Calculated properties

Compound  Functional  Shortest adatom–Cu bond length at the global-minimum site [Å]  Vertical adatom height in the most favourable adsorption site, referenced to the clean surface's outermost atom [Å]  Bader charge in the most favourable adsorption site [e]  Adatom spin moment magnitude (Hirshfeld) at the preferred adsorption site [μB]
a single Zr adatom on Cu(100)  r2SCAN+rVV10  2.54  1.77  1.09  0.92